| Formula | Space group | System | Theory | Softest optical mode frequency at q = 0 (negative if unstable) [1/cm] |
|---|---|---|---|---|
| Li2AlH5 | P4/mmm | - | SevenNet-0 (machine-learned potential) | -569.7 |
| VAu | Pmma | on the lattice of VPt | r2SCAN | 88.74 |